HfRe3S4Te4 [R3m], neutral Te-on-Re antisite, 24-atom cell by r2SCAN -> density of states within about 0.4 eV of the Fermi level 0.431 states/eV per atom
VW₂B₂ [P4/mbm], tin replacing vanadium, 1 in every 6 substituted by MACE-MPA-0 (machine-learned potential) -> substitution energy 3.65 eV
Mg₂TaN₃, slab model of the (100) surface, t_film ≈ 10 Å, surface ∥ parent {11-20}_hex, Zn replacing the outermost Mg by TM -> electron affinity 3.36 eV
FeAs4 [C2/m], (010) surface, 11.2 Å film by HSE06 -> magnetic moment 0.27 μB per atom